First-principles data

Calculations on amorphous Ge0.26Se0.74 with r2SCAN+rVV10 (remark: a learned potential made the glass) yield a mean Born charge (Ge) of 2.33 e and a mean Born charge (Se) of -0.82 e.

Calculations on amorphous As32Se39Te29 with r2SCAN+rVV10 (remark: a learned potential made the glass; this method failed its lab check; its conductivities tend to be low) yield a Allen-Feldman thermal conductivity (100 K) of 0.126 W/(m K), a Allen-Feldman thermal conductivity (150 K) of 0.132 W/(m K), a Allen-Feldman thermal conductivity (200 K) of 0.134 W/(m K), a Allen-Feldman thermal conductivity (250 K) of 0.135 W/(m K), a Allen-Feldman thermal conductivity (400 K) of 0.136 W/(m K) and a Allen-Feldman thermal conductivity (500 K) of 0.137 W/(m K).

With r2SCAN, we obtain for amorphous W-Si (10 at.% Si, balance W) (remark: a learned potential made the glass; some cells are partly ordered; this method failed its lab check) a total thermal conductivity at 300 K of 5.32 W/(m K), an electronic thermal conductivity at 300 K of 4.74 W/(m K) and a vibrational thermal conductivity at 300 K of 0.59 W/(m K).

Calculations on amorphous Zr-N-Ta (40 at.% N and 10 at.% Ta, balance Zr) with r2SCAN (remark: a learned potential made the glass; some cells are partly ordered) yield a harmonic heat capacity (100 K) of 0.150 J/(g K), a harmonic heat capacity (150 K) of 0.211 J/(g K), a harmonic heat capacity (200 K) of 0.252 J/(g K), a harmonic heat capacity (250 K) of 0.280 J/(g K), a harmonic heat capacity (300 K) of 0.299 J/(g K) and a harmonic heat capacity (400 K) of 0.322 J/(g K).

With r2SCAN+rVV10, we obtain for amorphous Ge44Se56 (remark: a learned potential made the glass; this method failed its lab check; its conductivities tend to be low) a Allen-Feldman thermal conductivity at 300 K of 0.184 W/(m K) and a thermal diffusivity at 300 K of 0.128 mm²/s.

With r2SCAN+rVV10, we obtain for amorphous Ge0.1Sb0.08Te0.82 (remark: a learned potential made the glass; this method failed its lab check; its conductivities tend to be low) a Allen-Feldman thermal conductivity (600 K) of 0.138 W/(m K).

Calculations on amorphous silicon yttrium aluminum oxynitride (Y/(Si+Y+Al) = 0.14, Al/(Si+Y+Al) = 0.05, N/(N+O) = 0.19) with r2SCAN+rVV10 (remark: a learned potential made the glass) yield a Cahill-Pohl minimum thermal conductivity at 300 K of 1.2 W/(m K), a Cahill-Pohl minimum thermal conductivity at high temperature of 1.4 W/(m K), a longitudinal speed of sound of 6.47 km/s and a transverse speed of sound of 3.68 km/s.

With r2SCAN, we obtain for amorphous Fe0.59Cr0.09B0.32 (remark: a learned potential made the glass) a harmonic heat capacity (500 K) of 0.558 J/(g K) and a harmonic heat capacity (600 K) of 0.572 J/(g K).

Calculations on H on O's site in amorphous HfSiO4 with HSE06 (remark: this method failed its lab check; a learned potential made the glass) yield a standard deviation over sites of the transition level above valence band (+1/0) of 0.46 eV, a standard deviation over sites of the transition level above valence band (0/-1) of 0.52 eV and a standard deviation over sites of the transition level above valence band (+1/-1) of 0.38 eV.

Calculations on amorphous Si77Al23 oxynitride with 13% N with HSE06 (remark: a learned potential made the glass) yield a calculated gap with tail states of 5.228 eV.

With r2SCAN+rVV10, we obtain for amorphous Ta0.85La0.15O2.35 (remark: a learned potential made the glass) a harmonic heat capacity (100 K) of 0.134 J/(g K), a harmonic heat capacity (150 K) of 0.191 J/(g K), a harmonic heat capacity (200 K) of 0.236 J/(g K), a harmonic heat capacity (250 K) of 0.269 J/(g K), a harmonic heat capacity (300 K) of 0.295 J/(g K) and a harmonic heat capacity (400 K) of 0.328 J/(g K).

Calculations on amorphous Si0.55K0.3Na0.15O1.33 with r2SCAN+rVV10 (remark: a learned potential made the glass) yield a Cahill-Pohl minimum thermal conductivity at 300 K of 0.82 W/(m K), a Cahill-Pohl minimum thermal conductivity at high temperature of 0.90 W/(m K), a longitudinal speed of sound of 4.74 km/s and a transverse speed of sound of 2.71 km/s.